Computed values

| formula | space group | case | functional | remark | result |
|---|---|---|---|---|---|
| tantalum metal | Im3̄m | substitutional P on the Ta site at the 1/2⟨111⟩ 71° mixed dislocation, dislocation with b = 1/2⟨111⟩ lying along ⟨111⟩ in the (110) slip plane, defect–image distance 8.5 Å along the line | RPBE on PBEsol geometries | the same calculation in r2SCAN missed its lab check | binding energy to the dislocation (positive = attractive) 1.62 eV |
| silicon carbide | F4̄3m | W_Si substitutional defect in the Si core of a pure-edge Lomer dislocation, Burgers vector 1/2⟨110⟩, line along ⟨110⟩, glide plane (001), core structure: 5/7 ring, one defect per 12.3 Å of line | r2SCAN meta-GGA | this method missed its lab check in Si; the crystal between the cell's cores is strongly sheared | dislocation binding energy for a Fermi level 0.34 eV above the valence band maximum, positive if attractive 1.40 eV; dislocation binding energy for a Fermi level 1.66 eV above the valence band maximum, positive if attractive 1.50 eV |
| silicon | Fd3̄m | 90° Shockley partial dislocation with an K interstitial, Burgers vector 1/6⟨112⟩, line along ⟨110⟩, glide plane (111), core structure: glide set, with the single-period reconstruction, one defect per 15.4 Å of line | r2SCAN meta-GGA | this method missed its lab check; the clean core has a lower form, which was corrected for | dislocation binding energy for a Fermi level 0.08 eV above the valence band maximum, positive if attractive 2.91 eV; dislocation binding energy for a Fermi level 0.59 eV above the valence band maximum, positive if attractive 2.86 eV |
| GaP | F-43m | O on P's site at the Ga core of the 30° Shockley partial, Burgers vector 1/6⟨112⟩, line along ⟨110⟩, glide plane (111), core structure: glide set, with its core atoms paired along the line, one defect per 15.4 Å of line | HSE06 on r2SCAN geometries | the same calculation in r2SCAN missed its lab check in Si; includes the potential of a charged line, which depends on the cell | binding energy to the dislocation in charge state +1 (positive = attractive) 0.88 eV; binding energy to the dislocation in charge state -1 (positive = attractive) 0.80 eV |
| Ge | Fd-3m | Ag on Ge's site at the 30° Shockley partial, Burgers vector 1/6⟨112⟩, line along ⟨110⟩, glide plane (111), core structure: glide set, with its core atoms paired along the line, one defect per 16.1 Å of line | r2SCAN meta-GGA | this method missed its lab check in Si | dislocation binding energy for a Fermi level 0.09 eV above the valence band maximum, positive if attractive 1.26 eV; dislocation binding energy for a Fermi level 0.23 eV above the valence band maximum, positive if attractive 1.30 eV |
| tungsten | Im3̄m | substitutional Au on the W site at the 1/2⟨111⟩ 71° mixed dislocation, dislocation with b = 1/2⟨111⟩ lying along ⟨111⟩ in the (110) slip plane, defect–image distance 8.2 Å along the line | r2SCAN on PBEsol geometries | this method missed its lab check | binding energy to the dislocation (positive = attractive) 1.39 eV |
| Ir | Fm-3m | Re on Ir's site at the 1/2⟨110⟩ edge dislocation, Burgers vector 1/2⟨110⟩, line along ⟨112⟩, glide plane (111), one defect per 9.4 Å of line | GGA-PBEsol | the same calculation in r2SCAN missed its lab check in other metals | binding energy to the dislocation (positive = attractive) 0.21 eV |
| gallium(III) arsenide | F4̄3m | Ga-site Ge at the 30° As-core Shockley partial, Burgers vector 1/6⟨112⟩, line along ⟨110⟩, glide plane (111), core structure: glide set, with its core atoms paired along the line, one defect per 16.0 Å of line | HSE06 on r2SCAN geometries | the same calculation in r2SCAN missed its lab check in Si; only the best place tried, as it's hardly bound or is repelled; includes the potential of a charged line, which depends on the cell | binding energy to the dislocation in charge state +1 (positive = attractive) 0.02 eV |
| indium(III) phosphide | F4̄3m | P vacancy at the P core of the 60° perfect dislocation, Burgers vector 1/2⟨110⟩, line along ⟨110⟩, glide plane (111), core structure: glide set, with a 5/7 ring and a single period, one defect per 16.7 Å of line | r2SCAN meta-GGA | this method missed its lab check in Si; includes the potential of a charged line, which depends on the cell | binding energy to the dislocation in charge state +1 (positive = attractive) 2.11 eV; binding energy to the dislocation in charge state -1 (positive = attractive) 2.01 eV |
| BAs | F-43m | Ge on B's site at the As core of the 30° Shockley partial, Burgers vector 1/6⟨112⟩, line along ⟨110⟩, glide plane (111), core structure: glide set, with its core atoms paired along the line, one defect per 13.5 Å of line | r2SCAN meta-GGA | this method missed its lab check in Si; the clean dislocation would itself be charged; includes the potential of a charged line, which depends on the cell | dislocation binding energy with the Fermi level at the middle of the band gap, positive if attractive, defect charge +1 in the bulk and -1 at the dislocation core 0.90 eV |
| aluminum nitride | P6₃mc | As substituting for N at an a-type threading edge dislocation (TED), Burgers vector 1/3⟨11-20⟩, line along [0001], glide plane (1-100), core structure: 4 ring, one defect per 10.0 Å of line | r2SCAN meta-GGA | this method missed its lab check in Si; the clean core has a lower form, which was corrected for; the core shifts or is rebuilt, so it depends on the defects' spacing | binding energy to the dislocation in charge state 0 (positive = attractive) 4.56 eV; binding energy to the dislocation in charge state +2 (positive = attractive) 6.49 eV; binding energy to the dislocation in charge state +1 (positive = attractive) 4.83 eV |
| gallium antimonide | F4̄3m | Sb-site C at the 90° Ga-core Shockley partial, Burgers vector 1/6⟨112⟩, line along ⟨110⟩, glide plane (111), core structure: glide set, with the double-period reconstruction, one defect per 17.3 Å of line | dielectric-dependent r2SCAN hybrid on r2SCAN geometries | the same calculation in r2SCAN missed its lab check in Si; includes the potential of a charged line, which depends on the cell; an electronic state is unsure | binding energy to the dislocation in charge state -1 (positive = attractive) 0.21 eV |
| cadmium telluride | F4̄3m | Ag_i at the Cd-core interstitial-type Frank partial, b = 1/3⟨111⟩, ξ = ⟨110⟩, SF plane (111), best core geometry from the search, supercell length 18.5 Å per defect along the line | HSE06 on r2SCAN geometries | the same calculation in r2SCAN missed its lab check in Si; includes the potential of a charged line, which depends on the cell | binding energy to the dislocation in charge state +1 (positive = attractive) 0.60 eV |
| aluminum arsenide | F4̄3m | substitutional Fe on the Al site at the Al-core 30° Shockley partial, Burgers vector 1/6⟨112⟩, line along ⟨110⟩, glide plane (111), core structure: glide set, with its core atoms paired along the line, one defect per 16.1 Å of line | r2SCAN meta-GGA | this method missed its lab check in Si | binding energy to the dislocation in charge state 0 (positive = attractive) 0.49 eV |
| boron nitride | F4̄3m | Ni replacing B at a full screw dislocation, b = 1/2⟨110⟩, ξ ∥ ⟨110⟩, lowest-energy core among those found, 10.2 Å of line per defect | r2SCAN meta-GGA | this method missed its lab check in Si | binding energy to the dislocation in charge state -1 (positive = attractive) 2.07 eV; binding energy to the dislocation in charge state 0 (positive = attractive) 1.88 eV |
| AlSb | F-43m | O on Sb's site at the Sb core of the 90° Shockley partial, Burgers vector 1/6⟨112⟩, line along ⟨110⟩, glide plane (111), core structure: glide set, with the double-period reconstruction, one defect per 17.5 Å of line | r2SCAN meta-GGA | this method missed its lab check in Si; includes the potential of a charged line, which depends on the cell | binding energy to the dislocation in charge state -1 (positive = attractive) 2.40 eV |
| aluminum | Fm3̄m | Al-site Ir impurity at the 60° dislocation (b = 1/2⟨110⟩), dislocation with b = 1/2⟨110⟩ lying along ⟨110⟩ in the (111) slip plane, defect–image distance 8.5 Å along the line | r2SCAN on PBEsol geometries | this method missed its lab check | binding energy to the dislocation (positive = attractive) 0.29 eV |
| elemental silver | Fm3̄m | substitutional Co on the Ag site at the 1/2⟨110⟩ edge dislocation, dislocation with b = 1/2⟨110⟩ lying along ⟨112⟩ in the (111) slip plane, defect–image distance 9.9 Å along the line | RPBE on PBEsol geometries | the same calculation in r2SCAN missed its lab check | binding energy to the dislocation (positive = attractive) 0.06 eV |
| zinc telluride | F4̄3m | substitutional Cl on the Te site at the Te-core 30° Shockley partial, Burgers vector 1/6⟨112⟩, line direction ⟨110⟩, glide plane (111), lowest-energy core found, one defect per 17.3 Å of line | r2SCAN meta-GGA | this method missed its lab check in Si; includes the potential of a charged line, which depends on the cell | dislocation binding energy for a Fermi level 0.44 eV above the valence band maximum, positive if attractive 1.32 eV; dislocation binding energy for a Fermi level 1.64 eV above the valence band maximum, positive if attractive 0.92 eV |
| zinc(II) sulfide | F4̄3m | substitutional Cl on the S site at the S-core 30° Shockley partial, Burgers vector 1/6⟨112⟩, line along ⟨110⟩, glide plane (111), core structure: glide set, unreconstructed, one defect per 15.2 Å of line | HSE06 on r2SCAN geometries | the same calculation in r2SCAN missed its lab check in Si; includes the potential of a charged line, which depends on the cell | dislocation binding energy for a Fermi level 1.42 eV above the valence band maximum, positive if attractive 1.44 eV; dislocation binding energy for a Fermi level 3.14 eV above the valence band maximum, positive if attractive 1.44 eV |
| gold | Fm3̄m | Au interstitial at the (1/2)⟨110⟩ dislocation of 60° character, dislocation with b = 1/2⟨110⟩ lying along ⟨110⟩ in the (111) slip plane, defect–image distance 8.7 Å along the line | RPBE on PBEsol geometries | the same calculation in r2SCAN missed its lab check in other metals; may not be converged with the cell's size | binding energy to the dislocation (positive = attractive) 1.84 eV |